According to PBEsol on r2SCAN+rVV10 geometries, an isolated slab with 6 metal-atom layers built from bulk P42/nmc Hf₀.₅Zr₀.₅O₂ in the (101) orientation (indexed on a 3.6 × 3.6 × 5.2 Å cell, Hf and Zr in alternate planes, with 2 H2O taken up on each face, doped with 2 Y for Hf and 1 O vacancy per 45 Å² cell, dopants in the outermost cation layer at the face with the higher vacuum level before doping) (remark: not checked against measurements) has an energy of solution of cubic bixbyite Y₂O₃ with formation of monoclinic HfO₂ of -0.577 eV per Y.